First-principles data

- amorphous In-Zn oxide (In:Zn = 1:5), O atom (bonded to 1 In and 3 Zn; 2.78 Å from the defect) at interstitial H (charge -1; as a hydroxyl; nearest metals Zn at 2.5 Å, Zn at 2.5 Å, Zn at 2.6 Å, Zn at 2.7 Å and In at 2.9 Å): DFT (r2SCAN) (remark: not checked against measurements; a learned potential made the glass; it may ionize in a larger cell; metals trap two of the electrons, and in HSE06 such forms are almost never as stable as charge +1; includes a lasting rearrangement of the glass; without the cell's charged background, about 0.2 eV higher per unit of positive charge; with the core hole its sign may differ) ΔE_B(O 1s, initial state) with respect to the pristine-film O average 0.15 eV, initial-state ΔBE(O 1s) vs. the same atom without the defect 0.04 eV